Relaxed structures from a DFT study of Ni on In's site at the P core of the 30° Shockley partial in InP (F-43m)

They can include metastable forms and reference structures, such as a clean host or a free molecule. Learned potentials proposed many of the starting structures, and made any amorphous part.

The defect in the dipole's cell (In287NiP288, net moment 1 μB), relaxed in r2SCAN:
576
Lattice="22.3452 -20.4671 0.9988 21.172 20.4671 -0.9253 0 0 16.707" pbc="T T T"
P 13.005 9.76 -0.412
In 27.54 7.229 -0.253
P 27.512 9.783 -0.255
In 15.429 10.611 -0.284
In 29.905 10.656 -0.34
P 15.467 13.18 -0.258
P 17.877 6.362 -0.235
P 25.138 6.376 -0.194
In 20.293 7.213 -0.196
P 20.28 9.772 -0.21
In 22.694 10.626 -0.205
P 22.707 13.184 -0.166
In 17.892 14.032 -0.178
In 25.115 14.044 -0.2
In 25.205 3.821 -0.132
P 17.97 16.595 -0.086
P 25.15 16.598 -0.116
In 20.397 17.466 -0.061
In 22.929 0.413 0.029
P 18.293 -3.832 0.21
In 27.995 -2.987 0.241
In 13.545 -3 0.302
P 30.53 -7.241 0.393
P 32.975 -3.753 0.376
In 11.171 -6.537 0.479
In 32.949 -6.342 0.485
P 11.224 -4.029 0.479
P 8.738 -7.273 0.624
In 6.37 -2.987 0.738
In 35.417 -2.951 0.84
P 6.444 -0.429 0.847
In 4.102 0.464 0.978
P 42.959 -0.44 1.093
In 40.565 0.427 1.154
P 4.412 3.003 1.244
P 35.631 -0.406 1.262
In 6.866 3.832 1.303
P 6.924 6.389 1.418
In 35.941 3.906 1.512
P 9.989 -0.615 1.606
P 35.97 6.451 1.556
In 9.379 7.162 1.594
P 11.891 2.9 1.705
P 33.533 3.138 1.705
In 31.14 7.298 1.704
P 31.129 9.84 1.731
In 11.797 10.647 1.657
In 14.292 3.804 1.827
P 14.241 6.367 1.754
P 28.758 6.393 1.83
In 16.66 7.215 1.844
P 16.653 9.778 1.817
In 26.308 10.633 1.841
P 19.16 2.969 1.942
In 28.811 3.836 1.893
P 21.514 6.37 1.9
In 23.924 7.221 1.893
P 23.901 9.778 1.882
In 19.072 10.626 1.876
P 19.097 13.188 1.913
P 26.31 13.188 1.876
In 21.513 14.044 1.931
P 31.289 -0.455 2.025
P 26.42 2.969 1.961
In 21.573 3.813 1.965
P 21.578 16.603 2.023
In 23.994 17.472 1.997
P 16.869 -0.432 2.131
P 24.17 -0.443 2.114
In 12.281 0.378 2.067
In 19.282 0.417 2.108
In 26.565 0.416 2.081
In 21.942 -16.618 2.245
P 19.53 -17.481 2.291
P 22.006 -14.06 2.334
In 24.425 -13.211 2.34
In 21.993 -6.39 2.342
P 21.926 -3.836 2.266
In 17.086 -2.976 2.298
In 24.338 -2.995 2.274
In 33.533 0.668 2.264
In 17.205 -13.18 2.396
P 24.445 -10.651 2.373
P 17.2 -10.63 2.43
In 19.611 -9.788 2.377
In 26.868 -9.811 2.416
P 19.582 -7.235 2.362
P 26.857 -7.249 2.387
P 14.697 -3.838 2.418
P 29.236 -3.843 2.362
In 31.658 -2.974 2.408
In 14.745 -6.388 2.451
In 29.281 -6.406 2.461
In 9.976 -3.072 2.462
P 31.733 -10.716 2.554
In 12.371 -9.799 2.565
P 12.349 -7.252 2.606
P 34.166 -7.236 2.598
In 7.538 -6.42 2.72
In 36.601 -6.417 2.819
P 7.573 -3.872 2.78
In 7.859 0.436 2.797
P 36.663 -3.85 2.908
In 39.112 -3.017 3.009
P 2.996 -0.435 3.088
In 0.604 0.433 3.149
P 39.371 -0.464 3.228
In 36.995 0.392 3.325
P 8.139 2.936 3.377
P 37.106 2.969 3.562
In 10.607 3.703 3.735
P 10.589 6.293 3.724
In 34.773 7.285 3.662
In 32.358 4.002 3.808
P 32.343 6.524 3.797
In 13.003 7.197 3.826
P 13.008 9.776 3.769
In 29.924 10.667 3.833
P 17.884 6.371 3.947
In 27.547 7.242 3.92
P 27.523 9.796 3.92
In 15.432 10.626 3.896
P 15.46 13.194 3.922
P 15.521 2.966 3.962
P 30.024 2.976 3.971
In 17.941 3.812 4.022
In 25.204 3.822 4.041
P 25.145 6.378 3.979
In 20.3 7.219 3.984
P 20.287 9.779 3.967
In 22.7 10.634 3.974
P 22.72 13.194 4.011
In 17.887 14.036 4.004
In 25.13 14.057 3.978
In 30.104 0.404 4.13
P 22.803 2.969 4.061
P 17.952 16.597 4.104
P 25.202 16.618 4.06
In 20.376 17.462 4.12
P 27.729 -0.457 4.206
P 20.549 -0.434 4.188
In 15.65 0.418 4.226
In 22.948 0.416 4.185
P 23.133 -17.475 4.331
In 25.558 -16.615 4.337
In 20.709 -2.984 4.346
In 18.33 -16.617 4.39
P 25.632 -14.057 4.432
In 20.8 -13.204 4.428
P 23.207 -7.241 4.438
P 18.31 -3.835 4.38
P 25.563 -3.848 4.382
In 27.982 -3.003 4.424
P 13.218 -0.427 4.362
P 18.388 -14.056 4.474
In 28.06 -13.214 4.498
P 20.812 -10.645 4.464
P 28.092 -10.65 4.516
In 15.999 -9.784 4.53
In 23.228 -9.799 4.458
P 15.967 -7.235 4.526
In 18.371 -6.387 4.451
In 25.627 -6.405 4.464
In 13.477 -2.969 4.49
P 13.598 -10.642 4.621
In 30.527 -9.82 4.622
P 30.535 -7.239 4.567
P 32.99 -3.749 4.55
In 11.113 -6.337 4.673
In 32.955 -6.34 4.659
P 11.055 -3.749 4.688
P 8.735 -7.25 4.799
In 6.449 -2.989 4.909
In 35.453 -2.991 5.004
P 6.758 -0.431 4.997
In 4.312 0.427 5.133
In 33.567 0.662 5.201
P 42.892 -0.444 5.281
P 35.812 -0.47 5.437
In 40.505 0.43 5.358
P 4.45 2.983 5.409
In 6.893 3.814 5.462
P 6.935 6.378 5.583
In 35.961 3.91 5.665
P 35.974 6.455 5.738
In 9.372 7.191 5.782
In 11.799 10.66 5.837
P 11.843 2.883 5.931
P 33.565 3.116 5.858
P 14.23 6.355 5.942
In 31.134 7.306 5.906
P 31.127 9.846 5.915
In 14.273 3.788 6.028
In 28.801 3.841 6.041
P 28.753 6.396 6.005
In 16.654 7.211 6.023
P 16.65 9.775 5.993
In 26.31 10.628 6.017
P 19.184 2.975 6.125
P 26.411 2.969 6.136
In 21.592 3.821 6.144
P 21.523 6.376 6.078
In 23.932 7.223 6.068
P 23.903 9.779 6.059
In 19.071 10.623 6.053
P 19.099 13.184 6.087
P 26.304 13.181 6.059
In 21.515 14.044 6.105
P 31.456 -0.396 6.198
P 21.582 16.603 6.19
In 23.995 17.48 6.157
P 16.958 -0.434 6.28
P 24.141 -0.444 6.3
In 19.351 0.424 6.267
In 26.533 0.416 6.282
In 21.93 -16.614 6.424
P 21.92 -3.834 6.45
P 19.516 -17.479 6.469
P 22.002 -14.057 6.51
In 24.42 -13.201 6.517
P 24.448 -10.642 6.547
P 19.576 -7.231 6.546
In 21.989 -6.39 6.522
P 29.259 -3.825 6.535
In 17.096 -2.983 6.459
In 24.331 -2.994 6.454
In 17.207 -13.173 6.575
P 17.197 -10.62 6.619
In 19.609 -9.785 6.558
In 26.872 -9.801 6.596
P 26.867 -7.239 6.563
In 14.754 -6.393 6.617
In 29.294 -6.394 6.637
P 14.703 -3.841 6.557
In 31.681 -2.933 6.577
In 12.129 0.407 6.595
P 31.732 -10.696 6.734
In 12.372 -9.808 6.703
P 12.357 -7.263 6.7
P 34.166 -7.227 6.778
In 7.533 -6.439 6.909
In 9.94 -3.084 6.928
In 36.599 -6.409 7.009
P 7.539 -3.894 7.003
P 36.651 -3.843 7.113
In 39.095 -2.997 7.198
P 3.014 -0.425 7.186
In 7.7 0.447 7.239
In 0.619 0.435 7.272
P 39.301 -0.439 7.441
In 36.913 0.465 7.57
P 8.095 2.968 7.58
P 9.953 -0.615 7.774
P 37.098 3.015 7.75
In 34.76 7.299 7.839
P 10.576 6.314 7.907
P 13.008 9.782 7.947
In 10.572 3.731 7.959
In 32.356 3.91 7.96
P 32.353 6.461 7.966
In 12.997 7.205 8.011
In 29.908 10.654 8.016
P 15.551 2.974 8.141
P 29.997 3.004 8.139
P 17.892 6.386 8.124
In 27.542 7.228 8.102
P 20.285 9.782 8.145
P 27.514 9.781 8.1
In 15.435 10.624 8.075
P 15.47 13.19 8.098
In 30.181 0.461 8.242
P 22.805 2.968 8.246
In 17.96 3.832 8.197
In 25.207 3.821 8.223
P 25.139 6.376 8.16
In 20.308 7.225 8.162
In 22.698 10.63 8.151
P 22.704 13.186 8.19
In 17.896 14.038 8.178
In 25.111 14.04 8.158
P 25.14 16.594 8.241
P 17.971 16.599 8.269
In 20.399 17.469 8.295
P 20.53 -0.429 8.394
P 27.792 -0.437 8.357
In 15.852 0.438 8.394
In 22.932 0.414 8.379
P 23.14 -17.475 8.496
In 25.566 -16.616 8.496
In 20.696 -2.98 8.527
In 18.336 -16.612 8.573
P 18.393 -14.053 8.649
P 25.634 -14.058 8.597
In 20.804 -13.202 8.607
P 20.819 -10.644 8.639
In 23.234 -9.796 8.635
P 23.215 -7.238 8.612
In 18.358 -6.38 8.633
In 25.634 -6.396 8.638
P 18.29 -3.827 8.565
P 25.576 -3.838 8.554
In 27.995 -2.987 8.592
P 13.511 -0.456 8.574
In 28.066 -13.227 8.667
P 28.093 -10.659 8.691
In 15.98 -9.767 8.713
P 15.944 -7.209 8.722
P 30.532 -7.24 8.747
P 32.976 -3.752 8.73
In 13.556 -3.009 8.679
P 13.572 -10.615 8.802
In 30.524 -9.819 8.807
In 11.18 -6.55 8.844
In 32.951 -6.341 8.84
P 11.234 -4.039 8.859
P 8.741 -7.275 8.978
In 6.359 -3 9.099
In 35.418 -2.951 9.194
P 6.406 -0.44 9.233
In 4.073 0.468 9.348
P 42.961 -0.438 9.447
In 40.567 0.426 9.508
P 35.632 -0.406 9.614
P 4.408 3.004 9.595
In 6.865 3.827 9.662
P 6.922 6.386 9.774
In 35.942 3.907 9.865
P 35.97 6.451 9.908
P 10.003 -0.622 10.02
In 9.368 7.178 9.982
In 11.796 10.651 10.021
P 11.881 2.913 10.091
P 33.534 3.139 10.058
P 14.239 6.374 10.116
In 31.142 7.303 10.06
P 31.133 9.846 10.09
In 14.288 3.811 10.199
In 28.812 3.839 10.247
P 28.76 6.396 10.185
In 16.66 7.22 10.202
In 23.93 7.226 10.25
P 16.653 9.782 10.174
P 23.905 9.782 10.238
In 19.072 10.629 10.232
In 26.312 10.634 10.196
P 26.312 13.188 10.232
P 19.176 2.977 10.309
P 26.422 2.971 10.315
In 21.585 3.821 10.325
P 21.52 6.377 10.259
P 19.097 13.19 10.269
In 21.513 14.045 10.288
P 31.289 -0.454 10.378
In 26.569 0.418 10.433
P 21.578 16.604 10.38
In 23.993 17.473 10.358
P 16.941 -0.421 10.546
P 24.174 -0.441 10.465
In 19.337 0.428 10.493
P 19.529 -17.482 10.643
In 21.941 -16.618 10.598
P 21.929 -3.836 10.617
In 24.34 -2.993 10.626
In 33.533 0.669 10.613
P 22.006 -14.06 10.686
In 17.205 -13.181 10.747
In 24.425 -13.211 10.692
P 24.446 -10.65 10.724
In 19.612 -9.788 10.729
P 19.584 -7.235 10.712
P 26.857 -7.247 10.739
In 21.995 -6.39 10.693
P 29.236 -3.841 10.714
In 17.094 -2.969 10.659
In 12.273 0.42 10.652
P 17.202 -10.629 10.78
In 26.868 -9.809 10.77
In 29.281 -6.405 10.815
In 14.742 -6.349 10.827
P 14.689 -3.786 10.821
In 9.976 -3.085 10.846
In 31.658 -2.973 10.761
P 31.729 -10.705 10.918
In 12.376 -9.796 10.924
P 12.357 -7.249 10.972
P 34.166 -7.234 10.956
In 7.541 -6.423 11.077
P 7.571 -3.876 11.138
In 36.601 -6.416 11.177
In 7.839 0.429 11.17
P 36.663 -3.85 11.264
In 39.113 -3.017 11.364
P 2.986 -0.435 11.458
In 0.596 0.434 11.511
P 39.372 -0.464 11.582
In 36.996 0.392 11.677
P 8.137 2.93 11.725
P 37.107 2.969 11.915
In 34.775 7.283 12.016
P 10.582 6.264 12.088
P 13.004 9.761 12.128
In 10.619 3.658 12.176
In 32.359 4.003 12.162
P 32.344 6.525 12.151
In 12.989 7.177 12.196
In 29.929 10.681 12.191
P 15.512 2.959 12.319
P 30.025 2.978 12.325
P 17.879 6.368 12.303
P 25.151 6.384 12.335
In 20.295 7.219 12.341
In 27.552 7.25 12.276
P 20.285 9.778 12.322
P 27.529 9.805 12.275
In 15.426 10.617 12.256
In 22.699 10.635 12.33
P 15.458 13.187 12.278
In 25.134 14.06 12.335
P 22.812 2.972 12.42
In 17.929 3.809 12.382
In 25.21 3.828 12.397
P 22.723 13.195 12.366
In 17.883 14.031 12.361
P 25.211 16.62 12.417
In 22.974 0.42 12.548
In 30.104 0.406 12.484
P 17.95 16.593 12.46
In 20.374 17.46 12.477
P 27.73 -0.455 12.56
P 20.584 -0.436 12.563
In 15.618 0.41 12.595
P 23.13 -17.474 12.685
In 18.331 -16.618 12.743
In 25.554 -16.614 12.691
P 18.321 -3.84 12.734
P 25.564 -3.847 12.734
In 20.718 -2.987 12.701
P 18.389 -14.058 12.824
P 25.629 -14.056 12.785
In 20.801 -13.204 12.781
P 20.813 -10.646 12.816
In 23.229 -9.799 12.81
P 23.208 -7.242 12.79
In 18.379 -6.389 12.804
In 25.627 -6.404 12.817
In 27.982 -3.001 12.777
In 28.058 -13.215 12.854
P 28.09 -10.65 12.87
In 16.002 -9.786 12.879
P 15.976 -7.238 12.875
P 30.532 -7.235 12.923
P 32.988 -3.748 12.905
In 13.473 -2.846 12.906
P 13.601 -10.645 12.977
In 30.522 -9.814 12.985
In 11.126 -6.318 13.035
In 32.954 -6.339 13.016
P 13.162 -0.284 13.002
P 11.081 -3.732 13.052
P 8.746 -7.234 13.157
In 6.459 -2.983 13.275
In 35.452 -2.992 13.358
P 6.765 -0.429 13.368
In 4.32 0.428 13.496
P 42.886 -0.445 13.641
In 33.565 0.661 13.557
In 40.502 0.431 13.715
P 35.811 -0.47 13.789
P 4.444 2.984 13.762
In 6.888 3.808 13.808
P 6.934 6.374 13.934
In 35.962 3.908 14.018
P 35.976 6.452 14.091
In 9.376 7.179 14.14
P 33.566 3.115 14.211
In 11.796 10.653 14.192
P 11.764 2.531 14.263
P 14.189 6.255 14.292
In 31.135 7.308 14.259
P 16.633 9.735 14.347
P 31.129 9.847 14.269
In 14.138 3.642 14.369
In 28.802 3.842 14.395
P 21.525 6.378 14.431
P 28.754 6.398 14.359
In 16.609 7.158 14.375
In 23.934 7.23 14.422
P 23.912 9.788 14.412
In 19.054 10.603 14.407
In 26.319 10.648 14.371
P 19.093 13.168 14.441
P 26.329 13.205 14.413
P 19.182 2.971 14.477
P 26.414 2.97 14.491
In 21.589 3.822 14.497
In 21.509 14.036 14.458
P 21.581 16.597 14.543
In 23.995 17.477 14.51
P 16.972 -0.444 14.62
P 31.455 -0.396 14.552
In 19.353 0.422 14.623
In 26.54 0.417 14.64
P 24.152 -0.444 14.664
P 19.515 -17.478 14.823
In 21.929 -16.614 14.779
P 21.926 -3.838 14.805
In 17.098 -2.989 14.809
In 24.335 -2.995 14.809
P 22.001 -14.056 14.864
In 17.21 -13.179 14.926
In 24.418 -13.201 14.871
P 24.446 -10.642 14.902
In 19.612 -9.788 14.911
P 19.581 -7.234 14.899
P 26.865 -7.239 14.917
In 21.992 -6.392 14.876
P 14.712 -3.854 14.905
P 29.258 -3.823 14.889
In 31.68 -2.932 14.931
Ni 12.061 0.33 14.932
P 17.201 -10.628 14.966
In 26.87 -9.802 14.95
In 14.759 -6.398 14.961
In 29.291 -6.392 14.992
P 31.73 -10.705 15.089
In 12.374 -9.808 15.057
P 12.361 -7.265 15.055
P 34.164 -7.233 15.132
In 7.561 -6.388 15.265
In 10.006 -2.936 15.263
In 36.597 -6.413 15.363
P 7.604 -3.833 15.362
P 36.649 -3.846 15.467
P 3.013 -0.427 15.54
In 39.093 -2.999 15.552
In 0.619 0.436 15.628
In 7.807 0.448 15.58
P 39.298 -0.441 15.797
In 36.91 0.465 15.925
P 8.083 2.979 15.931
P 10.172 -0.432 16.054
P 37.097 3.014 16.105
In 10.594 3.636 16.226
P 10.584 6.251 16.239
In 34.76 7.295 16.192
In 32.356 3.908 16.313
P 32.354 6.458 16.318
In 12.987 7.177 16.346
P 15.514 2.933 16.471
P 29.997 3.003 16.493
In 17.922 3.803 16.537
P 13.337 -0.498 16.602
In 30.182 0.46 16.598
P 22.803 2.966 16.598
P 20.528 -0.434 16.748
P 27.794 -0.437 16.716
In 15.712 0.381 16.663
P 23.141 -17.475 16.851
In 18.335 -16.611 16.928
In 25.568 -16.617 16.851
P 25.577 -3.839 16.91
In 20.696 -2.985 16.88
P 18.392 -14.053 17.004
P 25.632 -14.058 16.952
In 20.803 -13.202 16.962
In 28.066 -13.23 17.017
P 28.092 -10.661 17.044
P 20.818 -10.645 16.995
In 23.233 -9.797 16.99
P 23.215 -7.24 16.968
In 18.361 -6.384 16.985
In 25.633 -6.398 16.994
In 15.985 -9.782 17.06
P 15.953 -7.23 17.06
P 13.573 -10.62 17.154
In 30.522 -9.821 17.158
